Calculated properties

ordered CuTe0.25Se0.25S1.5 in P1 by DFT (r2SCAN) -> optical absorption threshold at 10 per micron 1.359 eV, power reflection coefficient at 589 nm 39.99 %, index of refraction n for 589 nm light 3.793, Im(ñ) at 589 nm 1.520, index of refraction n for 193 nm light 2.078, Im(ñ) at 193 nm 1.737
stannite ZnCu2GeS4 in I-42m by N12 -> optical absorption threshold at 10 per micron 1.884 eV, power reflection coefficient at 589 nm 26.32 %, index of refraction n for 589 nm light 2.967, Im(ñ) at 589 nm 0.609, index of refraction n for 193 nm light 2.473, Im(ñ) at 193 nm 1.649; vs measured: ZnCu2GeS4 (phase not stated): refractive index = 2.65 (at 886 nm, at photon energy 1.4 eV)
HfS2 in P6_3/mmc, lattice fixed to that of TiS2 by r²SCAN+D3(BJ) -> optical absorption threshold at 10 per micron 1.440 eV, power reflection coefficient at 589 nm 33.63 %, index of refraction n for 589 nm light 2.373, Im(ñ) at 589 nm 1.710, index of refraction n for 193 nm light 2.709, Im(ñ) at 193 nm 1.602; vs measured: unstrained HfS2 (P-3m1): refractive index = 2.49
ZnBa3As2O in P4/mmm, external pressure of 0.5 GPa by PBE0 -> optical absorption threshold at 10 per micron 2.736 eV, power reflection coefficient at 589 nm 19.13 %, index of refraction n for 589 nm light 2.542, Im(ñ) at 589 nm 0.162, index of refraction n for 193 nm light 1.981, Im(ñ) at 193 nm 1.691
C2H3CuClN in P21/m by r²SCAN+D3(BJ) -> optical absorption threshold at 10 per micron 3.708 eV, power reflection coefficient at 589 nm 10.55 %, index of refraction n for 589 nm light 1.962, Im(ñ) at 589 nm 0.000, index of refraction n for 193 nm light 1.752, Im(ñ) at 193 nm 0.167
Zn3Pb5Se4Te4 in Cm, on the lattice of Zn3Hg5Se4Te4 by HSE12 -> optical absorption threshold at 10 per micron 1.587 eV, power reflection coefficient at 589 nm 37.59 %, index of refraction n for 589 nm light 3.859, Im(ñ) at 589 nm 1.061, index of refraction n for 193 nm light 1.410, Im(ñ) at 193 nm 2.090
AcLi2NaP2 in P-3m1 by SCAN -> optical absorption threshold at 10 per micron 1.825 eV, power reflection coefficient at 589 nm 32.05 %, index of refraction n for 589 nm light 3.440, Im(ñ) at 589 nm 0.731, index of refraction n for 193 nm light 1.383, Im(ñ) at 193 nm 2.474
SnCdAg2Te4 in I-42m, under uniaxial strain of +2% in the [001] direction by M11 -> optical absorption threshold at 10 per micron 4.568 eV, power reflection coefficient at 589 nm 16.48 %, index of refraction n for 589 nm light 2.367, Im(ñ) at 589 nm 0.000, index of refraction n for 193 nm light 2.587, Im(ñ) at 193 nm 0.868
FeBa2H6 in Fm-3m by PBE0 -> optical absorption threshold at 10 per micron 5.532 eV, power reflection coefficient at 589 nm 10.53 %, index of refraction n for 589 nm light 1.961, Im(ñ) at 589 nm 0.000, index of refraction n for 193 nm light 2.516, Im(ñ) at 193 nm 0.292
ordered Li2Sn0.5Si0.5S3 in P1, under uniaxial strain of +4.5% in the [100] direction by DFT-PBEsol -> optical absorption threshold at 10 per micron 2.591 eV, power reflection coefficient at 589 nm 20.16 %, index of refraction n for 589 nm light 2.630, Im(ñ) at 589 nm 0.001, index of refraction n for 193 nm light 2.154, Im(ñ) at 193 nm 1.459
La2LuYO6 in P-3m1 by DFT (r2SCAN) -> optical absorption threshold at 10 per micron 4.798 eV, power reflection coefficient at 589 nm 12.56 %, index of refraction n for 589 nm light 2.098, Im(ñ) at 589 nm 0.000, index of refraction n for 193 nm light 2.792, Im(ñ) at 193 nm 1.010
cinnabar-type HgSe, under +1.2% shear between [11-20] and [1-100] by r²SCAN+rVV10 -> optical absorption threshold at 10 per micron 2.222 eV, power reflection coefficient at 589 nm 37.96 %, index of refraction n for 589 nm light 4.196, Im(ñ) at 589 nm 0.236, index of refraction n for 193 nm light 1.081, Im(ñ) at 193 nm 1.712; vs measured: unstrained HgSe (F-43m): refractive index = 3.46 (at 589 nm)